{"formula": "O₂ on the Ge(100)-(2×1):H surface, one H on every dimer atom", "case": "molecularly adsorbed at 0.78 per nm²", "xc": "r2SCAN+rVV10", "remark": "at best metastable, as a reacted form is lower in r2SCAN+rVV10; a bond of the surface opens", "shortest O_ads–Ge_surf bond distance [Å]": 1.82, "largest O-O bond length change upon adsorption [Å]": 0.269}